Formula & Symmetry & measured & Method & Computed energy band gap [eV] \\
\hline
monoclinic MgZnAl$_{2}$GeTe$_{3}$ & Pc & - & HSE06 & 1.93 \\
orthorhombic Pb$_{4}$Mg$_{2}$Nb$_{3}$SbO$_{20}$ & Amm2 & - & HSE06 & 0.97 \\
triclinic Hf$_{2}$TaO$_{5}$N & P-1 & - & HSE06 & 4.14 \\
monoclinic Y$_{4}$PtTe$_{5}$ & C2/m & - & HSE06 & 0.12 \\
monoclinic AgCuMg$_{4}$In$_{2}$S$_{8}$ & Pm & - & r2SCAN & 1.59 \\
TlIn2F7 & Immm & - & r2SCAN+rVV10 & 4.27 \\
Cs10Mg7Zn3As10 & Pmm2 & - & HSE06 & 1.24 \\
Ba2CuInO3Te & P4/nmm & - & HSE06 & 0.84 \\
monoclinic Al$_{2}$Te$_{2}$S & Cc & - & HSE06 & 3.22 \\
NaCrTiO4 & Pnma & - & HSE06 & 3.19 \\
tetragonal Ag$_{8}$ReP$_{7}$N$_{16}$ & P-4 & - & r2SCANh & 1.37 \\
monoclinic NaAlSi$_{2}$N$_{4}$ & Pc & - & r2SCAN & 3.91 \\
RbSiF5 & P21/c & - & HSE06 & 10.06 \\
rhombohedral CsAuTe & R-3 & - & HSE06 & 2.45 \\
monoclinic RbV$_{4}$O$_{10}$ & P2$_{1}$/m & - & r2SCAN & 0.09 \\
cubic FeHfTe & F-43m & - & HSE06 & 1.83 \\
trigonal Na$_{2}$Mg$_{2}$Hf$_{4}$AgCdB$_{10}$ & P3m1 & - & r2SCAN & 0.00 \\
orthorhombic Zn$_{3}$Sn$_{3}$Sb$_{6}$O$_{16}$ & Pccm & - & r2SCAN & 1.90 \\
trigonal LiCuGa$_{2}$O$_{4}$ & P-3m1 & - & r2SCAN & 1.83 \\
trigonal Zn$_{23}$TiSe$_{24}$ & P3m1 & - & HSE06 & 1.13 \\
Cu2ZnSiSe4 & Pmn21 & band gap = 2.2 eV (orthorhombic, wurtzite-derived) & HSE06 & 1.68 \\
orthorhombic Ti$_{3}$SnO$_{8}$ & Immm & - & HSE06 & 3.44 \\
tetragonal ScGaTeO$_{6}$ & P4$_{2}$nm & - & an optimally tuned hybrid with spin-orbit coupling & 4.65 \\
rhombohedral Ag$_{4}$Cd$_{2}$Al$_{3}$ & R3m & - & r2SCAN & 0.00 \\